Simulation summary

PBEsol gives cubic Fr2CoF6 [Fm-3m, cubic] (remark: doubtful) a formation enthalpy of -2.29 eV/atom.
BEEF-vdW predicts that Y4CTe2 [C2/m] (remark: doubtful: it includes the strain energy of another functional's geometry) has a formation enthalpy of -0.91 eV/atom.
PBEsol predicts that hexagonal dinickel silicide (Ni2Si) [P-62m, hexagonal] has a formation enthalpy of -0.62 eV/atom. In experiments on Ni2Si (orthorhombic, Pnma), the formation enthalpy is -34.1 kcal/mol (298 K).
PET-MAD-S 1.6 (machine-learned potential) predicts that trigonal Mg6Pd2Cu [P-3m1, trigonal] has a formation enthalpy of -0.34 eV/atom.
r2SCAN predicts that triclinic ordered Zn0.5Cd0.5Sn0.5Ge0.5As2 [P1, triclinic] has a formation enthalpy of -0.20 eV/atom.
PBEsol predicts that orthorhombic PtAuAg2 [Pmm2, orthorhombic] has a formation enthalpy of -0.01 eV/atom.
LDA predicts that TiNb4C4 [I4/m] (remark: doubtful: it includes the strain energy of another functional's geometry) has a formation enthalpy of -0.70 eV/atom.
HSE06 predicts that Ta5Ni8 [R-3m] (remark: doubtful: it includes the strain energy of another functional's geometry) has a formation enthalpy of -0.17 eV/atom.